When CuHg(SeO3)2 (P21/c) is calculated with DFT (r2SCAN), the d$_{NN}$(Se–O) is 1.70 angstrom, the d$_{NN}$(Cu–O) is 1.92 angstrom and the d$_{NN}$(Hg–O) is 2.22 angstrom. We ran DFT (r2SCAN) on orthorhombic LaYGaAl (Amm2) and found that its d$_{NN}$(Ga–Al) is 2.62 angstrom, its d$_{NN}$(Y–Al) is 3.17 angstrom and its d$_{NN}$(La–Ga) is 3.20 angstrom. When Ba3SnS4 (Pmm2) is calculated with r²SCAN+rVV10, the d$_{NN}$(Sn–S) is 2.66 angstrom and the d$_{NN}$(Ba–S) is 3.09 angstrom. When Pt5Cu2In (Pbam) is calculated with DFT (r2SCAN), the d$_{NN}$(Pt–Cu) is 2.69 angstrom and the d$_{NN}$(Pt–In) is 2.74 angstrom. We ran DFT (r2SCAN) on cubic VCo$_{7}$ (Fm$\bar{3}$m) and found that its distance between nearest cobalt atoms is 2.50 angstrom and its d$_{NN}$(V–Co) is 2.50 angstrom. We ran r²SCAN+rVV10 on Na3TmCl6 (R-3) and found that its d$_{NN}$(Tm–Cl) is 2.59 angstrom and its d$_{NN}$(Na–Cl) is 2.72 angstrom. We ran DFT (r2SCAN) on La2AlSn (Amm2) and found that its d$_{NN}$(Al–Sn) is 2.80 angstrom, its d$_{NN}$(La–Al) is 3.33 angstrom and its d$_{NN}$(La–Sn) is 3.35 angstrom. We ran r²SCAN+rVV10 on orthorhombic Ga$_{4}$Te$_{3}$ (Pnnm) and found that its distance between nearest gallium atoms is 2.46 angstrom and its d$_{NN}$(Ga–Te) is 2.67 angstrom.